Calculated properties

- NiCp2 adsorbed on α-cristobalite SiO2(101) with 2.4 OSiMe3 and 2.4 OH per nm², coverage 0.61 per nm², intact: RPBE-D3//r²SCAN+rVV10 (remark: not checked against measurements; one of several forms of this termination; at best metastable, as a reacted form is lower in r2SCAN+rVV10) E<sub>ad</sub> (negative values indicate attraction to the surface) -0.47 eV
- amorphous gallium zinc oxide (2:1 Ga:Zn) with one O replaced by N, at an O site originally bonded to Ga at 1.83 Å, Ga at 1.94 Å, Zn at 2.09 Å, Fermi level at the conduction band minimum, against ½N2 and ½O2: DFT-HSE06 (remark: a learned potential made the glass; not checked against measurements, and a related check on crystals missed; one site in one model) energy required to form the defect in charge state -1 3.43 eV